formula & case & theory & remark & ⁷¹Ga NMR quadrupolar coupling parameter C_Q [MHz] & EFG tensor asymmetry \\
\hline
a-InGaZnO$_{4}$ (cooling rate 3 K/ps) & Ga atom (neighbours O at 1.80, 1.81, 1.85, 2.14 and 2.23 Å; nearest metal Ga at 3.05 Å; 2.61 Å from the defect) at interstitial H (charge +1; as a hydroxyl; nearest metals Ga at 2.3 Å, Ga at 2.6 Å, In at 2.8 Å, In at 3.1 Å and In at 3.1 Å) & LAK on r2SCAN geometries & such values missed their lab check; a learned potential made the glass & 33.8 & 0.47 \\